Calculated properties

C4CoCsO4 (I-4, no. 82), neutral Co vacancy defect, 40-atom supercell, referenced to the pure elements / HSE06 hybrid DFT / defect formation energy 4.82 eV
ordered HgS0.25Se0.25Te0.5 (I-42m, no. 121), neutral Te vacancy defect, 32-atom supercell, referenced to the pure elements / HSE06 hybrid DFT (remark: doubtful: it includes the strain energy of another functional's geometry) / defect formation energy 2.80 eV
ordered In0.5Ga0.5P0.5Sb0.5 (Pmm2, no. 25), neutral In antisite on the Sb site (next to 4 In), 32-atom supercell, referenced to the pure elements / GGA-PBEsol / defect formation energy 0.78 eV
calcium digermanide (P-3m1, no. 164), neutral Ge vacancy defect (site 2 of 4), 36-atom host supercell, Ge-rich regime / GGA-PBEsol / defect formation energy 2.16 eV
La4Rh3 (I-43d, no. 220), neutral La interstitial, 28-atom host supercell, Rh-rich regime / PET-OMat-S (machine-learned potential) / defect formation energy 3.41 eV
C2Hf3Sb (P6_3/mmc, no. 194), neutral Hf vacancy defect (3-fold site), 48-atom supercell, referenced to the pure elements / r2SCAN+D3(BJ)+SOC (remark: doubtful: it includes the strain energy of another functional's geometry) / defect formation energy 4.13 eV
ordered Rb1.5K0.5CuP (Pm, no. 6), neutral P vacancy defect (8-fold site), 32-atom supercell, referenced to the pure elements / MACE-MPA-0 (machine-learned potential) / defect formation energy 2.96 eV
MoTe8TiW2 (P-6m2, no. 187), neutral Te vacancy defect (site 4 of 4), 36-atom supercell, referenced to the pure elements / rVV10 / defect formation energy 0.32 eV
MgIn2HfO6 (R3), neutral O vacancy (site 1 of 2), 40-atom cell, from the pure elements / SevenNet-0 (machine-learned potential) / defect formation energy 4.27 eV
Al2CuYZn (I4mm, no. 107), neutral Y interstitial, 25-atom supercell, referenced to the pure elements / TM (remark: doubtful: it includes the strain energy of another functional's geometry) / defect formation energy 4.22 eV
GaNi5Se2, neutral Se antisite on the Ga site in a sheet, 32-atom supercell, referenced to the pure elements / r2SCAN+rVV10 (remark: doubtful: it includes the strain energy of another functional's geometry) / defect formation energy 2.08 eV
CdCsKSn (Amm2, no. 38), neutral Cs vacancy defect, 32-atom supercell, referenced to the pure elements / r2SCAN meta-GGA / defect formation energy 1.24 eV
Ni13V2 (P-1, no. 2), neutral Ni vacancy defect (site 4 of 7), 30-atom host supercell, Ni-rich regime / HSE06 hybrid DFT (remark: doubtful: it includes the strain energy of another functional's geometry) / defect formation energy 1.32 eV
RhSn4 (C2/m, no. 12), neutral Sn vacancy defect, 30-atom host supercell, Rh-rich regime / r2SCAN meta-GGA (remark: doubtful: the cell, or its vacuum, may be too small for this result) / defect formation energy 0.72 eV
Br6IK (C2/m, no. 12), neutral Br antisite on the I site, 40-atom supercell, referenced to the pure elements / optPBE-vdW (remark: doubtful: it includes the strain energy of another functional's geometry) / defect formation energy 0.41 eV
BaCu2Sb2Se6 (P-1, no. 2), neutral Se vacancy defect (next to 1 Cu and 2 Sb), 33-atom supercell, referenced to the pure elements / r2SCAN meta-GGA / defect formation energy 1.05 eV
AsGa3P2 (Cc, no. 9), neutral As antisite on the P site (site 1 of 2), 36-atom supercell, referenced to the pure elements / r2SCAN+D3(BJ) / defect formation energy 0.18 eV
AlGe7Zr4 (C2, no. 5), neutral Al antisite on the Ge site (site 2 of 5), 48-atom supercell, referenced to the pure elements / SevenNet-0 (machine-learned potential) / defect formation energy 0.02 eV
Al3N2P (Cm, no. 8), neutral P vacancy defect (site 1 of 2), 36-atom supercell, referenced to the pure elements / PET-OMat-S (machine-learned potential) / defect formation energy 1.29 eV
Hf3FePt12 (P4/mmm), neutral Hf vacancy (site 2 of 2), 32-atom cell, from the pure elements / GGA-PBEsol / defect formation energy 5.27 eV
CsF6LaPb (P3, no. 143), neutral La interstitial, 27-atom supercell, referenced to the pure elements / r2SCAN meta-GGA / defect formation energy -0.76 eV
BiPd12Sn3 (P4/mmm, no. 123), neutral Sn antisite on the Pd site (site 4 of 5), 32-atom supercell, referenced to the pure elements / r2SCAN meta-GGA / defect formation energy 1.28 eV
CoSe2Zr6 (P31m, no. 157), neutral Se vacancy defect, 27-atom supercell, referenced to the pure elements / r2SCAN meta-GGA / defect formation energy 4.87 eV
ordered Ga0.25Al0.75P0.25Sb0.75 (R3m, no. 160), neutral Al vacancy defect (site 2 of 3), 32-atom supercell, referenced to the pure elements / r2SCAN meta-GGA / defect formation energy 2.81 eV